Calculated properties

chalcopyrite ZnSnAs2, point defect In_{Zn}, 1 in 8 by DFT-HSE06 (remark: doubtful: it includes the strain energy of another functional's geometry) => substitution energy E_sub 0.95 eV